Calculated properties

Within r2SCAN+rVV10, hexagonal Rb3K3Te2S4 (No. 189) is found to have an energy separation between the two highest valence bands of 0.00 eV.
orthorhombic LaRhPt (No. 74) was studied in r²SCAN, where its mean Bader effective charge QB of La equals 1.44 e, its mean Bader effective charge QB of Rh equals -0.55 e and its mean Bader effective charge QB of Pt equals -0.89 e.
monoclinic KAg2PSeS3 (No. 8) was studied in HSE06, where its calculated smallest direct band-gap energy Eg,dir equals 2.54 eV and its calculated Eg (with SOC) equals 2.01 eV.
Within r2SCAN+U+rVV10, rhombohedral K2CdNiCl6 (No. 166) is found to have a V/N of 25.2 A^3/atom.
Within r²SCAN, orthorhombic RuCuAl2 (No. 67) is found to have a V/N of 13.2 A^3/atom.
Within r²SCAN, hexagonal Cu2SbTe (No. 187) is found to have a Sb NQCC (absolute value) of 77.7 MHz, a highest-frequency Sb NQR line of 23.3 MHz, a zz component of the Te electric-field-gradient tensor in its principal axis system of 4.79 ×10²¹ V/m² and an asymmetry parameter η of the Te EFG tensor of 0.00.
Within r²SCAN, monoclinic CuHg2F8 (No. 12) is found to have a DOS(EF) of 0.19 per eV per atom.
rhombohedral Na2HfI6 (No. 148) was studied in r2SCAN shifted to the HSE06 gap + SOC, where its RI at 589 nm (polarization ⊥ c) equals 2.25 and its n (E ∥ c, λ = 589 nm) equals 2.28.
orthorhombic CdSbS2Cl (No. 62) was studied in r²SCAN, where its zz component of the Cd electric-field-gradient tensor in its principal axis system equals -3.77 ×10²¹ V/m², its asymmetry parameter η of the Cd EFG tensor equals 0.64, its zz component of the Sb electric-field-gradient tensor in its principal axis system equals -23.2 ×10²¹ V/m², its asymmetry parameter η of the Sb EFG tensor equals 0.04, its Sb NQCC (absolute value) equals 304 MHz and its highest-frequency Sb NQR line equals 91.2 MHz.
BaPtZn2Ge (I4mm) was studied in r²SCAN, where its real permittivity ε′ at 633 nm equals 1.4 and its imaginary dielectric function ε2(633 nm) equals 22.
Within r²SCAN, monoclinic Mg8Pd2Zn (No. 12) is found to have a spectral extent of optical hyperbolicity of 0.00 eV and an absorptive part ε2 of the interband dielectric function averaged from 800 to 2500 nm of 50.
Within r²SCAN, rhombohedral Ba6Ga5N (No. 167) is found to have a per-atom electron population of the occupied Ba(5p) states of 5.9, an occupied Ba 5p band center relative to the Fermi level of -14.11 eV, a per-atom electron population of the occupied Ga(4s) states of 1.3, an occupied Ga 4s band center relative to the Fermi level of -5.61 eV, a per-atom electron population of the occupied Ga(4p) states of 2.6 and an occupied Ga 4p band center relative to the Fermi level of -1.82 eV.
monoclinic Sc6As3P2S (No. 12) was studied in r²SCAN, where its formation energy equals -1.74 eV per atom.
hexagonal Y3GaN2 (No. 194) was studied in r²SCAN, where its modulus of elasticity in shear equals 74.5 GPa, its E equals 183 GPa, its transverse contraction ratio equals 0.23, its crystal density equals 5.59 g/cm³, its bulk modulus B equals 113 GPa and its elastic anisotropy index Aᵁ equals 0.01.
rhombohedral Sc2AuAl3 (No. 166) was studied in r²SCAN, where its resistivity × MFP, worst axis equals 12.7 ×10⁻¹⁶ Ω m² and its current spin polarisation P equals -7 %.
Within r²SCAN, Y2ScInS6 (R3) is found to have a formation energy of -1.90 eV per atom.